HISS run on urea phase IV (CH4N2O) finished: average electron effective mass = 1.01 m_e
HSE06 hybrid DFT run on IrTaO4 (P2/c) finished: average electron effective mass = 0.66 m_e
GGA-PBEsol run on zinc telluride (No. 216), [110]–[001] shear strain: +3.38% finished: average electron effective mass = 0.08 m_e [expt.: unstrained ZnTe (F-43m): electron mass = 0.12 m_e (weighted average over directions)]
r2SCAN meta-GGA run on GaCdPSe (No. 160) finished: average electron effective mass = 0.09 m_e